Computed values

crystal; symmetry; method; remark; result; lab value
tetragonal NbYS₄; I4₁/a, tetragonal; r2SCAN+D3(BJ)-ATM; doubtful; "direction-averaged optical dielectric constant 8.457; static refractive index n(0) averaged over directions 2.908"; -
NiAs-type MgSe; P6₃/mmc, hexagonal; DFT-PBEsol; -; "direction-averaged optical dielectric constant 6.763; static refractive index n(0) averaged over directions 2.601; Δn (ne − no) 0.001"; "MgSe (rock salt, Fm-3m): refractive index = 2.44 (at 589 nm); MgSe (rock-salt, Fm-3m): electronic permittivity = 5.95"
tetragonal Na₃KTe₂; P4̄m2, tetragonal; HLE16; -; "direction-averaged optical dielectric constant 3.081; static refractive index n(0) averaged over directions 1.755"; -
tetragonal AuCsH₃; I4/mmm, tetragonal; r2SCAN+D3(BJ); -; "direction-averaged optical dielectric constant 4.152; static refractive index n(0) averaged over directions 2.038; Δn (ne − no) -0.114"; -
trigonal SnAgCsCl₆; P312, trigonal; SOGGA11; -; "direction-averaged optical dielectric constant 2.551; static refractive index n(0) averaged over directions 1.597"; -
CuAgB2S2Se2; C2; DFT-PBEsol; -; "direction-averaged optical dielectric constant 9.260; static refractive index n(0) averaged over directions 3.043"; -
Ca2SnS3; Immm; DFT-PBEsol; -; "direction-averaged optical dielectric constant 9.094; static refractive index n(0) averaged over directions 3.016"; -
Li2AcBSe4; I-42m; AK13; -; "direction-averaged optical dielectric constant 5.373; static refractive index n(0) averaged over directions 2.318"; -
Li2InAlSe3S; P1; DFT-r2SCAN; -; "direction-averaged optical dielectric constant 4.828; static refractive index n(0) averaged over directions 2.197"; -
KSbSe2; R-3m; DFT-PBEsol; doubtful; "direction-averaged optical dielectric constant 10.59; static refractive index n(0) averaged over directions 3.254"; -
rhombohedral Zn₅Se₂Te₃; R3m, rhombohedral; DFT-PBEsol; doubtful; "direction-averaged optical dielectric constant 8.689; static refractive index n(0) averaged over directions 2.948"; -
monoclinic InSnRbBr₂Cl₄; C2, monoclinic; DFT-r2SCAN; -; "direction-averaged optical dielectric constant 3.049; static refractive index n(0) averaged over directions 1.746"; -